compound  space group  case  method  surface energy γ [J/m^2]
NiPt  R-3m  (11-20) surface, film thickness 6.7 Å  revPBE  2.1
TiCoSi  Pnma  (001) surface, film thickness 10.2 Å  GGA-PBEsol  3.0